First-principles data

PET-MAD-S 1.6 (machine-learned potential) predicts that BaAu2 (space group P6/mmm, hexagonal) has a heat of formation of -0.83 eV per atom.

MACE-MPA-0 (machine-learned potential) gives Mo12Pt2AgAl (space group P2/m, monoclinic) a heat of formation of -0.01 eV per atom.

PW91 gives Ta2MoSi6 (space group C222, orthorhombic) (remark: doubtful: it includes the strain energy of another functional's geometry) a heat of formation of -0.41 eV per atom.

DFT-r2SCAN gives Na6SbBi (space group P-6m2, hexagonal) (remark: doubtful: it includes the strain energy of another functional's geometry) a heat of formation of -0.54 eV per atom.

MACE-MPA-0 (machine-learned potential) predicts that Lu2Bi2AsCl (space group P3m1, trigonal) (remark: doubtful: it includes the strain energy of another functional's geometry) has a heat of formation of -0.67 eV per atom.

TPSS gives Cd2CrO4 (space group I4/mmm, tetragonal) (remark: doubtful: it includes the strain energy of another functional's geometry) a heat of formation of -1.27 eV per atom.

DFT-r2SCAN predicts that W3MoGeSi7 (space group Pm, monoclinic) has a heat of formation of -0.28 eV per atom.

rSCAN gives TaMoSe3Te (space group P3m1, trigonal) (remark: doubtful: it includes the strain energy of another functional's geometry) a heat of formation of -0.70 eV per atom.

In the lab, RuTe2 (Pa-3) shows a formation enthalpy of -0.618 eV/atom (pyrite type, 298 K). SevenNet-l3i5 (machine-learned potential) gives RuTe2 (space group Pa-3) a heat of formation of -0.35 eV per atom.

PBE+D3(BJ) gives In4TeSeS2 (space group P3m1) (P3m1 order with 0% unlike pairs) a heat of formation of -0.45 eV per atom.

DFT-PBE predicts that Mn3Au3O8 (space group R32, rhombohedral) (remark: doubtful) has a heat of formation of -0.66 eV per atom.

DFT (LDA) predicts that ZrSiGe2 (space group P3m1, trigonal) (remark: doubtful: it includes the strain energy of another functional's geometry) has a heat of formation of -0.10 eV per atom.

DFT-r2SCAN gives GdPtHgAg (space group F-43m, cubic) (remark: doubtful: it includes the strain energy of another functional's geometry) a heat of formation of -0.52 eV per atom.

MACE-MPA-0 (machine-learned potential) gives In2GaSb2Bi (space group Imm2) a heat of formation of -0.07 eV per atom.

PET-OMat-S (machine-learned potential) gives AuGa4 (space group Ccce, orthorhombic) a heat of formation of -0.11 eV per atom.

MACE-MPA-0 (machine-learned potential) predicts that Ti3W9Al4 (space group C2, monoclinic) has a heat of formation of -0.15 eV per atom.

DFT-PBE gives In2CuSn (space group P21/m, monoclinic) (remark: doubtful: it includes the strain energy of another functional's geometry) a heat of formation of 0.04 eV per atom.

WC predicts that Pb4C3Ge (space group R3m, rhombohedral) (remark: doubtful: it includes the strain energy of another functional's geometry) has a heat of formation of 1.29 eV per atom.

PBE+U predicts that LiCu3Mn2F12 (space group Cmmm, orthorhombic) has a heat of formation of -2.37 eV per atom.

DFT-PBE gives Ti3Nb3Al2C4 (space group P-3m1, trigonal) (remark: doubtful: it includes the strain energy of another functional's geometry) a heat of formation of -0.76 eV per atom.

SevenNet-l3i5 (machine-learned potential) predicts that In2Al5 (space group I4/mmm, tetragonal) has a heat of formation of 0.08 eV per atom.

DFT-PBEsol predicts that NbW3O8 (space group C222) has a heat of formation of -2.08 eV per atom.

PBE+U gives Na3Ca2VO6 (space group Fddd, orthorhombic) a heat of formation of -2.54 eV per atom.

DFT-r2SCAN predicts that Cd2Zn2S3Se (space group P3m1, trigonal) has a heat of formation of -0.83 eV per atom.

PET-OMat-S (machine-learned potential) predicts that ThRu3Si2 (space group P6/mmm) has a heat of formation of -0.73 eV per atom.

PET-OMat-S (machine-learned potential) predicts that Sc3BSn (space group Pm-3m, cubic) has a heat of formation of -0.61 eV per atom.

DFT-PBEsol gives caesium silver bismuth iodide (space group P4/mmm, tetragonal) a heat of formation of -0.99 eV per atom.

PBE+U predicts that Co3InFeO6 (space group Cm, monoclinic) has a heat of formation of -1.55 eV per atom.

PET-OMat-S (machine-learned potential) gives Fe3CoPd8 (space group P2/m, monoclinic) a heat of formation of -0.09 eV per atom.

DFT-r2SCAN gives KNbH3 (space group Pm-3m) (remark: doubtful: it includes the strain energy of another functional's geometry) a heat of formation of 0.19 eV per atom.

MACE-MPA-0 (machine-learned potential) gives Hf2PtZn (space group P4mm, tetragonal) a heat of formation of -0.58 eV per atom.

DFT-r2SCAN predicts that lithium magnesium germanate (space group C2/m, monoclinic) (remark: doubtful: it includes the strain energy of another functional's geometry) has a heat of formation of -2.37 eV per atom.